{"compound": "Sc2Ni2Zn", "space_group": "Immm", "method": "HSE06", "calculated electronic band gap [eV]": 0.00}
{"compound": "Ga2SiS", "space_group": "I-42d", "system": "-1% axial strain in the [100] direction", "method": "LDA", "elastic strain energy [meV per atom]": 0.434, "uniaxial normal stress (compression negative) [GPa]": -0.654}